DFT results

compound, symmetry, theory, remark, result
tetragonal LiAgGa2S4, "I-42m, no. 121", LAK, doubtful, directional harmonic mean hole mass ⟨1/mh*⟩⁻¹ 1.121 m_0
monoclinic LaScGeO5, "C2/c, no. 15", WC, -, directional harmonic mean hole mass ⟨1/mh*⟩⁻¹ 1.073 m_0
AlAsSnSe, P3m1, rSCAN, -, directional harmonic mean hole mass ⟨1/mh*⟩⁻¹ 0.336 m_0
rhombohedral SrCaNCl, "R-3m, no. 166", r²SCAN+D4, -, directional harmonic mean hole mass ⟨1/mh*⟩⁻¹ 2.699 m_0; total energy with respect to the P63mc structure -4.93 meV atom⁻¹
monoclinic AuPbCl3, "Pm, no. 6", r2SCAN meta-GGA, doubtful, directional harmonic mean hole mass ⟨1/mh*⟩⁻¹ 2.655 m_0
orthorhombic ordered Sn0.25Ge0.25Si0.5O2, "Cmmm, no. 65", r2SCAN meta-GGA, -, directional harmonic mean hole mass ⟨1/mh*⟩⁻¹ 1.349 m_0; G_Hill 159.3 GPa; E_VRH 399.4 GPa; Poisson's ratio νH in the Hill approximation 0.253; polycrystalline longitudinal elastic wave velocity vl 9.245 km s⁻¹
monoclinic ordered PbTe0.6S0.2Se0.2, "Cm, no. 8", DFT (PBEsol), doubtful, directional harmonic mean hole mass ⟨1/mh*⟩⁻¹ 0.113 m_0
SnB2TiSe6, R-3, DFT (PBEsol), doubtful: the gap is so narrow that the bands may be inverted, directional harmonic mean hole mass ⟨1/mh*⟩⁻¹ 0.315 m_0
tetragonal LaScO2Te, "I4mm, no. 107", DFT (PBEsol), -, directional harmonic mean hole mass ⟨1/mh*⟩⁻¹ 0.470 m_0
Cs4Na2Li2Te3Se, Fmm2, optB88-vdW, -, directional harmonic mean hole mass ⟨1/mh*⟩⁻¹ 0.880 m_0
BeHgGeTe4, I-4, DFT-LDA, doubtful: the gap is so narrow that the bands may be inverted, directional harmonic mean hole mass ⟨1/mh*⟩⁻¹ 0.108 m_0
trigonal Be6TeO5, "P31m, no. 157", r2SCAN meta-GGA, doubtful, directional harmonic mean hole mass ⟨1/mh*⟩⁻¹ 3.304 m_0
rhombohedral AgFe2IO6, "R3, no. 146", r²SCAN+rVV10, doubtful, directional harmonic mean hole mass ⟨1/mh*⟩⁻¹ 2.309 m_0
monoclinic Na2YSbSe4, "P2/m, no. 10", DFT-LDA, -, directional harmonic mean hole mass ⟨1/mh*⟩⁻¹ 0.390 m_0
tetragonal Cd2AsI, "I-42d, no. 122", r2SCAN meta-GGA, -, directional harmonic mean hole mass ⟨1/mh*⟩⁻¹ 0.625 m_0
monoclinic BaSrTeBr2, "P2/m, no. 10", HSE06+D3(BJ), -, directional harmonic mean hole mass ⟨1/mh*⟩⁻¹ 0.770 m_0; G_Hill 10.07 GPa; E_VRH 26.09 GPa; frequency of the highest optical mode at Γ in the computed cell 153.3 cm-1; alloy formation enthalpy from the R-3m parent compounds Sr2TeBr2 and Ba2TeBr2 2.965 meV atom⁻¹; Poisson's ratio νH in the Hill approximation 0.295
CuScGeS4, I-4, TASK, doubtful, directional harmonic mean hole mass ⟨1/mh*⟩⁻¹ 3.423 m_0
tetragonal BeZnSi2P4, "I-4, no. 82", AK13, -, directional harmonic mean hole mass ⟨1/mh*⟩⁻¹ 0.369 m_0
CaSiAs2, I-42d, DFT-LDA, -, directional harmonic mean hole mass ⟨1/mh*⟩⁻¹ 0.249 m_0
ScInAl2N4, C2/m, r2SCAN meta-GGA, doubtful, directional harmonic mean hole mass ⟨1/mh*⟩⁻¹ 0.570 m_0
monoclinic ordered ZnZr0.5Ti0.5N2, "P2/m, no. 10", DFT (PBEsol), doubtful, directional harmonic mean hole mass ⟨1/mh*⟩⁻¹ 0.578 m_0
monoclinic ordered Al0.5Ga1.5Se3, "Cm, no. 8", r2SCAN meta-GGA, -, directional harmonic mean hole mass ⟨1/mh*⟩⁻¹ 0.511 m_0; frequency of the highest optical mode at Γ in the computed cell 413.9 cm-1; alloy formation enthalpy from the I41md parent compounds Ga2Se3 and Al2Se3 1.497 meV atom⁻¹
monoclinic LuSbO4, "P2/c, no. 13", AM05, -, directional harmonic mean hole mass ⟨1/mh*⟩⁻¹ 2.425 m_0
monoclinic InGa5Se5S, "Cm, no. 8", r²SCAN+D3(BJ), -, directional harmonic mean hole mass ⟨1/mh*⟩⁻¹ 0.323 m_0